DFT results

| Formula | Symmetry | Case | Method | Remark | Result |
|---|---|---|---|---|---|
| fully passivated Ge(100)-2×1 with one SH on each dimer atom along one side of the row and one H on each along the other | - | band of the bend of GeH bonded to three Ge (8 modes per cell), cell area 1.3 nm² | rev-vdW-DF2 | - | mean harmonic wavenumber weighted by IR intensity 511 1/cm |
| Dy2O3 | Ia-3 | C on O's site | HSE06 | a charge may not be stable | zero-phonon transition energy for electron capture by the q = +3 defect 2.86 eV; Franck–Condon relaxation energy on electron trapping by the +3 charge state 1.56 eV; peak emission energy E$_{em}$ for electron capture at charge +3 (if radiative) 1.30 eV; full width at half maximum of the emission band at 300 K for electron capture at charge +3 0.71 eV |
| baddeleyite-type HfO$_{2}$ | - | C-on-O substitution next to an interstitial H atom (C$_\text{O}$–H$_\text{i}$), lowest formation energy configuration for each q | r²SCAN | not checked against measurements | relaxation volume ΔV$_{rel}$ of the +1 charge state, Fermi energy at the valence band edge 2.2 Å3; charge-state +1 relaxation volume, Fermi level pinned to the conduction band edge 3.1 Å3; dΔE_f/dε for (001) in-plane biaxial strain (positive in tension), q = +1, ε$_{F}$ = 0 at the VBM -110 meV/%; first derivative of the defect formation energy with respect to tensile strain, [100] uniaxial stress, q = +1, Fermi level pinned at the top of the valence band -7 meV/% |
| gaseous SnMeCl | - | name: chloro(methyl)tin | ωB97M-V//ωB97X-D3(BJ) | - | energy change of the cation on relaxation from the neutral geometry -0.27 eV; energy of the optimised anion relative to the vertically formed anion -0.15 eV |
| hexagonal AuGeLu | P6$_{3}$mc, hexagonal | r2SCAN-relaxed structure | r²SCAN | - | (ρ₀λ)_a, constant mean free path 104 ×10⁻¹⁶ Ω m²; resistivity–mean free path product for transport along c, constant-λ approximation 200 ×10⁻¹⁶ Ω m²; ρ×λ figure of merit (constant mean free path, from the isotropic average of the conductivity tensor) 124 ×10⁻¹⁶ Ω m² |
| aqueous-phase [Ta(H$_{2}$NSO$_{3}$)(OH)$_{4}$(H$_{2}$O)] | - | distorted octahedral, singlet, ligand bound by 1 sulfuryl O; ligand, in any protonation state: sulfamate | B3LYP-D4/C-PCM with no outer waters | - | harmonic wavenumber of the highest-frequency mode 3825 1/cm |
| vacuum-separated ZrO$_{2}$ (101) slab containing 8 cation planes and constructed from the non-centrosymmetric orthorhombic structure (space group Pca2_1) | - | polar axis along c, 5 H$_{2}$O adsorbed on each surface per 37 Å² cell | r²SCAN+rVV10 | not checked against measurements; it may have no barrier to the lower form; only metastable | ⟨M–O⟩ bond length of 3-coordinated O at the negative polar (P⁻) termination 2.11 Å; mean net atomic charge from Bader analysis for oxygen bonded to 3 cations on the face at the negative end of the polarisation -1.32 e; mean bond distance to the cation for 1-coordinate OH on the negatively polarised face 2.13 Å; average Bader charge q$_{B}$ of OH attached to 1 cation on the negatively polarised face -0.69 e; mean length of the bonds from OH to its 2 coordinating metal ions at the negative polar termination 2.15 Å; average net Bader charge of 2-fold cation-coordinated OH at the negative polar surface -0.69 e |
| amorphous In-Ga-Zn oxide (In:Ga:Zn = 1:2:1) | - | Ga atom (bonded to 5 O; 3.74 Å from the defect) at an O vacancy holding one H (charge +1; as H on metal; the missing O was bonded to 1 In, 2 Ga and 1 Zn; nearest metals Ga at 1.8 Å, In at 2.0 Å, Ga at 2.5 Å, Zn at 2.6 Å and Ga at 3.7 Å) | r²SCAN | not checked against measurements; a learned potential made the glass; without the cell's charged background, about 0.2 eV higher per unit of positive charge; with the core hole its sign may differ | Ga 1s XPS binding energy shift (initial-state approximation) referenced to the mean of all Ga sites in the defect-free film -0.04 eV; initial-state ΔBE(Ga 1s) vs. the same atom without the defect 0.11 eV |
| CuAl | C2/m | Al vacancy, site of multiplicity 4 and symmetry m, lowest such form found, cell with β = 125° | r²SCAN + dilute-defect thermodynamics with r²SCAN vibrations | this method missed its lab check on diffusion in compounds | log₁₀ of the thermal-equilibrium defect concentration per lattice site at 400 °C at exact stoichiometry -10.9; log₁₀ of the thermal-equilibrium defect concentration per lattice site at 400 °C for an 0.2 at.% Al excess -11.5; log₁₀ of the thermal-equilibrium defect concentration per lattice site at 400 °C for an 0.2 at.% Cu excess -10.4 |
| COOH* dissociation to CO$_{2}$* + H* on the NiAl(110) surface exposing both Al and Ni | - | - | optB88-vdW//rev-vdW-DF2 | not checked against measurements | ΔE$_{r}$ (each adsorbed species calculated separately) -0.39 eV |
| the reaction MoH2(EtCp)2* + O* → MoH2(cyclo[C(CH2CH2)CHCHCHCH])(EtCp)* + OH* on Mo(110) | - | - | rev-vdW-DF2 | this method missed its lab check | E$_{TS}$ − E$_{IS}$, with the reactants adsorbed separately as the initial state 2.28 eV |
| gaseous RuMe(CO)2⁺ | - | singlet, cation of: dicarbonyl(methyl)ruthenium | ωB97X-D3(BJ) | - | zero-point energy correction 1.466 eV |
| a free-standing (001) film of 4 cation layers cut from tetragonal (P42/nmc) Hf0.5Zr0.5O2 | - | indexed on a 3.6 × 3.6 × 5.2 Å cell, Hf and Zr in alternate planes, with 2 H2O taken up on each face per 26 Å² cell | one-shot HSE06 on r²SCAN+rVV10 orbitals and geometries | not checked against measurements; it may have no barrier to the lower form; sensitive to the arrangement of H; only metastable; the k-mesh can miss a band edge | surface ionization potential on the side where the vacuum level lies higher 6.51 eV; surface ionization potential on the side where the vacuum level lies lower 5.94 eV; EA (higher-vacuum-level surface) 1.05 eV; EA (lower-vacuum-level face) 0.48 eV; calculated energy gap (counting any surface states) 5.45 eV |
| RuAl | Pm-3m | randomly placed Ru vacancies, 6.1 per 100 lattice sites, or 12% of the Ru sites, atoms at rest, averaged over directions | LDA + Kubo-Greenwood on PBEsol geometries | not checked against measurements | residual (zero-temperature) resistivity 41.7 uOhm cm; specific residual resistivity of the defects ρ$_{0}$/c 6.8 μΩ cm per % of sites |
| CHOH on Si-terminated tetragonal MoSi$_{2}$(112) | - | - | r²SCAN+rVV10//rev-vdW-DF2 | the same calculation in rev-vdW-DF2 missed its lab check; the surface itself rearranges | formation energy w.r.t. CH$_{4}$(g) + H$_{2}$O(g) + H$_{2}$(g) 1.46 eV |
| amorphous mixed oxide of indium, gallium and zinc in the atomic proportions 1:1:4 | - | Zn atom (bonded to 4 O; 2.79 Å from the defect) at an O vacancy (charge +2; the missing O was bonded to 4 Zn; nearest metals Zn at 2.0 Å, Zn at 2.1 Å, Zn at 2.2 Å, Zn at 2.8 Å and Zn at 3.3 Å) | r²SCAN | not checked against measurements; a learned potential made the glass; without the cell's charged background, about 0.2 eV higher per unit of positive charge; with the core hole its sign may differ | Zn 1s XPS binding energy shift (initial-state approximation) referenced to the mean of all Zn sites in the defect-free film 0.52 eV; initial-state ΔBE(Zn 1s) vs. the same atom without the defect 0.42 eV |